Calculated properties

Calculations on Ta₃NbW₄ (space group Pmmm, No. 47) with PET-OMat-S (machine-learned potential) yield a bulk modulus B0 of 231 GPa. Calculations on the (11-20) surface of wurtzite MgO (space group P63mc) (8.3 Å film) with r2SCAN+D4 yield a surface energy γ of 1.63 J m-2. Experiment gives MgO (Fm-3m) a mean surface energy of 1.2 J/m² (approximate experimental value). Calculations on the (110) surface of rock-salt BaS (space group Fm-3m) (9.1 Å film) with PBEsol+D3(BJ) yield a valence band maximum below the vacuum level of 3.88 eV. In experiments on BaS (cubic, Fm-3m), the ionisation energy is 4.9 eV (298 K, photoelectric threshold). With r2SCAN meta-GGA, we obtain for the (11-20) surface of CsCd4As3 (space group R-3m) (9.0 Å film) a valence band maximum below the vacuum level of 4.08 eV. Calculations on the (001) face of LiGaO₂ (space group I4₁/amd, No. 141) (4.3 Å thin film) with GGA-PBEsol yield a surface energy γ of 1.18 J m-2. Calculations on Cs₂NbSbW₂O₁₂ (space group C2/m, No. 12) with r2SCAN meta-GGA yield a volume per atom of 15.4 Å^3/atom. With DFT-LDA, we obtain for the (11-20) face of wurtzite AgBr (13.1 Å thin film) a surface energy γ of 0.09 J m-2. With GGA-PBE, we obtain for the (100) face of HfO₂ (space group P4₂/nmc, No. 137) (5.4 Å thin film) a surface energy γ of 1.70 J m-2.